{"formula": "ditungsten carbide(111) surface", "sg": "Pbcn", "xc": "BEEF-vdW, on RPBE's structures", "BEEF-vdW hydrogen adsorption energy E_ads [eV]": -0.85}